Simulation summary

Li2O (Pn-3m) by GGA-PBEsol → m$_{e}$* 0.53 m0
VNb$_{3}$Se$_{4}$Te$_{4}$ (P3m1), +1% equibiaxial strain in (10$\bar{1}$0) by PBE+D3(BJ) → lattice constant c 25.52 Å, volumetric mass density 7.082 g/cm^3, average distance from each atom to its closest neighbor 2.658 Å, shortest Nb–X distance (X in the first shell) 2.597 Å, first-shell Nb bond distance (max.) 2.778 Å, out-of-plane strain ε$_{⊥}$ for the (10$\bar{1}$0) orientation -0.590 %
HfTiN2 (P4/mmm), +1.5% biaxial strain in the (001) plane by LAK → V/N 11.1 Å³/atom
Cs2VGe3O9 (P63/m) by PBE+U → largest local magnetic moment (spin contribution) 1.010 μ_B
Mn$_{2}$ReCSn (P4/mmm), under biaxial strain of +1% in the (001) plane, other dimensions fixed by SCAN → magnetic moment per atom 1.03 μB/atom
SnCdS$_{3}$ (R3m), ε_[1$\bar{1}$00] = +1.5%, uniaxial by LDA → DOS within ~0.2 eV of E$_{F}$ 0.235 states/eV per atom, E$_{strained}$ − E$_{unstrained}$ 0.881 meV/atom, longitudinal stress in uniaxial tension (+) or compression (−) 1.075 GPa
CuInC2O6 (R-3) by r²SCAN (remark: doubtful: it includes the strain energy of another functional's geometry) → E$_{f}$ -1.37 eV atom⁻¹
WNa$_{2}$O$_{4}$ (Fd$\bar{3}$m), under 20 GPa pressure by LDA → theoretical band gap E$_{g}$ 5.18 eV
GaCuS$_{2}$ (P3m1), under biaxial strain of -4.5% in the (0001) plane, other dimensions fixed by PET-MAD-S 1.6 (machine-learned potential) → E$_{strained}$ − E$_{unstrained}$ 47.40 meV/atom, mean in-plane stress (negative in compression) -9.818 GPa
Re$_{3}$B (Cmcm), under 12 GPa pressure by rSCAN → DOS within ~0.2 eV of E$_{F}$ 0.526 states/eV per atom
ordered TaMoSe$_{3.5}$Te$_{0.5}$ (P3m1) by r²SCAN+rVV10 → DOS within ~0.4 eV of E$_{F}$ 0.348 states/eV per atom
AlScO$_{3}$ (Pm$\bar{3}$m) by LAK → m$_{e}$* 0.66 m0